Computed values

Task: estimate the DFT-PBEsol result for ScInN$_{2}$ in R3m, rhombohedral.
Answer: total (electronic + ionic) dielectric constant 12.6